Formula & Theory & Remark & Result \\
\hline
Ba3TiS5(001) [I4/mcm] on CaCl2(010) [Pnnm] & r2SCAN+rVV10 with HSE06 band edges & - & E_v(film) - E_v(substrate) 3.01 eV; E_c(film) - E_c(substrate) -1.83 eV \\
Ge0.9375Sn0.0625/ZnS0.375Se0.375Te0.25 on GaAs(110) & HSE06 + spin-orbit coupling & this method failed a lab check: barrier for electrons & E_c(second layer) - E_c(first layer) 0.190 eV \\
SrZrO3(001) [Pnma] on Rh2S3(001) [Pbcn] & r2SCAN+rVV10 with HSE06 band edges & - & E_v(film) - E_v(substrate) -2.41 eV; E_c(film) - E_c(substrate) 1.75 eV \\
TiN(110)–1L-GaSe interface & r2SCAN+rVV10 & the sheet didn't stay whole & unrelaxed W_sep 1.522 J/m2; sheet-to-surface distance 2.605 Å; contact work function 3.081 eV; sheet-induced vacuum level shift 1.160 eV \\
β-Al0.5Ga1.5O3/β-Al0.25In0.25Ga1.5O3 on β-Ga2O3(010) & a dielectric-dependent hybrid + spin-orbit coupling & this method failed a lab check: barrier for holes & E_v(first layer) - E_v(second layer) 0.045 eV \\
TaN(10−10) (tungsten carbide structure) covered by Al(001) & r2SCAN+rVV10 & this method failed its lab check & interface separation energy 1.83 J/m2; work of adhesion (limited to the metal's work of cohesion) 1.83 J/m2; equilibrium contact angle 58 deg \\
P4/mmm TaRu(101) on P4/mmm TiAlN2(001) [rock salt (100)] & r2SCAN+rVV10 & - & work of separation per unit area 3.61 J/m2; shortest distance across the interface 2.33 Å; CPD 3.15 eV \\
BaSn0.75Ti0.25O3/SrSnO3 heterojunction, (001) orientation, at the in-plane lattice constant of LaInO3 & a dielectric-dependent hybrid + spin-orbit coupling & this method failed a lab check: barrier for electrons & E_c(second layer) - E_c(first layer) -0.504 eV \\
interface between amorphous Ta0.9Nb0.1O2.5 and 4H-SiC & r²SCAN & a learned potential made the glass & insulator mass density ρ 6.322 g/cm³; electronic dielectric constant of the gate insulator 3.926 \\
NiGe(011) [Pnma]/BeF2(10-10) [P3121] interface & r2SCAN+rVV10 & this method failed a lab check: work of separation & work of separation per unit area 0.37 J/m2 \\
Si3N4(10-10) [P63/m] on AlAs(110) [F-43m] & r2SCAN+rVV10 with HSE06 band edges & - & E_v(film) - E_v(substrate) -0.74 eV; E_c(film) - E_c(substrate) 3.07 eV \\
Cu2O(111) (cuprite structure) covered by Tl(0001) & r2SCAN+rVV10 with HSE06 band edges & - & Schottky barrier to the conduction band 0.84 eV \\
amorphous ZrO2 covered by crystalline WYN2, interfacial oxygen 7 nm⁻² & r²SCAN & a learned potential made the glass; this method failed its lab check & effective work function 3.979 eV \\
ErSi on ZnO(000-1) & r2SCAN with HSE06 band edges & this method failed its lab check; 4f levels left out & Schottky barrier to the conduction band -0.79 eV; Schottky barrier to the valence band 3.29 eV \\
YB2(10-10) [P6/mmm]/AgScSe2(10-10) [P-3m1] interface & r2SCAN+rVV10 & this method failed a lab check: work of separation & work of separation per unit area 1.79 J/m2 \\
interface between amorphous Ge0.8Si0.2O2 and Si & r²SCAN & a learned potential made the glass; this method failed its lab check & insulator mass density ρ 3.312 g/cm³; electronic dielectric constant of the gate insulator 2.446 \\
Ti(11-20)–1L-ZrSe2 interface & r2SCAN+rVV10 & the sheet didn't stay whole & unrelaxed W_sep 3.279 J/m2; sheet-to-surface distance 1.435 Å; contact work function 3.275 eV; sheet-induced vacuum level shift 1.862 eV \\
IrO2 on InP(110) & r2SCAN with HSE06 band edges & this method failed a lab check: a barrier's change between two contacts on one III–V crystal; this method failed a lab check: a barrier's change between two nitrides or other such compounds on Si or Ge & Schottky barrier to the conduction band -0.32 eV; Schottky barrier to the valence band 1.66 eV \\
TiGe2(010) [Fddd] deposited on AuI(001) [P42/ncm] & r2SCAN+rVV10 with HSE06 band edges & this method failed a lab check: a barrier's change between two metals on one substrate & Schottky barrier to the conduction band 1.28 eV; Schottky barrier to the valence band 0.83 eV \\
Ni2Ge on ZnSe(110) & r2SCAN with HSE06 band edges & this method failed a lab check: a barrier's change between two contacts on one III–V crystal; this method failed a lab check: a barrier's change between two nitrides or other such compounds on Si or Ge & Schottky barrier to the conduction band 0.69 eV; Schottky barrier to the valence band 1.60 eV \\
ZrGe on InP(110) & r²SCAN & - & specific interfacial energy 0.57 J/m2 \\
amorphous-SiO2/mostly crystalline HfO2 interface with an oxide layer of Be and Ra in a 50:50 ratio & r²SCAN & a learned potential made the glass & Vth change -0.628 V; thickness increment Δt 2.416 Å; energy per cation relative to the crystalline oxide -0.637 eV \\
Al(111) [Fm-3m] deposited on MnPS3(001) [C2/m] & r2SCAN+rVV10 with HSE06 band edges & this method failed a lab check: a barrier's change between two metals on one substrate & Schottky barrier to the conduction band 0.57 eV; Schottky barrier to the valence band 2.42 eV \\
Sc3CoC4 on ZnTe(110) & r²SCAN & - & specific interfacial energy 0.13 J/m2 \\